First-principles data

1. Li4Ba3Bi4 (Immm): r²SCAN+rVV10 theoretical band-gap energy 0.00 eV